Calculated properties

Calculations on the (100) face of tetragonal Os2YSi2 (space group #139) (6.2 Å slab) with vdW-DF3-opt1 (remark: doubtful: it includes the strain energy of another functional's geometry) yield a surface energy of 2.63 J/m². With PBEsol, we obtain for monoclinic SbIn3S6 (space group #11) a volume of 22.8 Å³ per atom. Calculations on the neutral point defect v(W) (site 1 of 4) in tetragonal W11V5 (space group #123) (simulation box of 32 atoms) with r2SCAN yield a mean outward shift of the defect site's first shell of neighbours of -0.064 Å and a largest shift of a host atom of 0.064 Å. Calculations on monoclinic K2RbFrCl4 (space group #10) with PBEsol yield a bulk modulus of 17 GPa.